Simulation summary

| formula | symmetry | case | theory | remark | result |
|---|---|---|---|---|---|
| triclinic C42H24N16Te2 | P-1 | - | r²SCAN+rVV10 | doubtful: the cell isn't fully relaxed | ΔH_f 0.17 eV atom⁻¹ |
| tetragonal Pd4CoFe3 | P4/mmm | - | PBEsol+DMFT | - | largest local d moment surviving at long times in the paramagnet 2.756 μB; max. d-shell μ_inst 2.917 μB |
| Cu2BiScSe4 | Amm2 | - | PBEsol | - | cell volume per atom 24.3 A^3/atom |
| rhombohedral ordered Hf1.5Zr1.5N | R32 | under 6 GPa pressure | PBEsol | - | density of electronic states g(E) within roughly 0.2 eV on either side of the Fermi level 0.748 states/eV per atom |
| monoclinic NiLi2Br5 | Cm | biaxially strained by -1.6% in the (010) plane | PBEsol | - | cell volume per atom 24.2 A^3/atom |
| L12 Al3Ti | Pm-3m | biaxially strained by +1.5% in the (001) plane | WC | - | density of electronic states g(E) within roughly 0.2 eV on either side of the Fermi level 0.602 states/eV per atom; mean carrier speed at the Fermi energy 5.133 10⁵ m/s; energy relative to the unstrained structure 4.709 meV/atom; average in-plane normal stress (+ tensile, − compressive) 3.121 GPa |
| C2Cl4N3P | Cmcm | -0.5% biaxial strain in the (001) plane | r²SCAN+D3(BJ) | - | directionally averaged hole effective mass (harmonic mean) 1.743 m0; energy relative to the unstrained structure 0.101 meV/atom; average in-plane normal stress (+ tensile, − compressive) -0.193 GPa |
| hexagonal Al4CoU | P-62m | - | r2SCAN | doubtful | total magnetic moment per atom 0.37 μB per atom |
| α-quartz SiO2 | P3_221 | +4.5% shear deformation between [0001] and [11-20] | vdW-DF-C09 | - | directionally averaged hole effective mass (harmonic mean) 2.507 m0 |
| MoSn2S2Se4 | P3m1 | at 1.5 GPa | r²SCAN+rVV10 | - | cell volume per atom 22.3 A^3/atom |
| trigonal MnPbBa2O6 | P-3m1 | up-up-down spin configuration | PBEsol | - | ⟨d_NN⟩ 2.100 Å |
| rhombohedral ordered HgSe0.8Te0.2 | R3m | biaxially strained by -1.5% in the (0001) plane | r2SCAN | - | strain component in the direction normal to (0001) 1.388 % |
| orthorhombic GaHg2CuSe4 | Ama2 | - | r2SCAN | - | total energy with respect to the I-4-ordered phase 10.38 meV/atom |
| hexagonal Zn3N2 | P6_3/mmc | - | PBEsol | - | C44 57.10 GPa; Poisson's ratio (Voigt–Reuss–Hill average) 0.322; longitudinal acoustic velocity (polycrystalline average) 6.006 km s⁻¹; polycrystalline shear wave velocity 3.076 km s⁻¹; Debye temperature from elastic wave velocities 453.4 K |
| monoclinic C5H12N2S | P2_1/c | under 2 GPa pressure | rVV10 | doubtful: the cell isn't fully relaxed | calculated lowest direct bandgap 3.737 eV |
| orthorhombic Ni2Co6Fe | Immm | - | PBEsol | - | cell volume per atom 10.5 A^3/atom |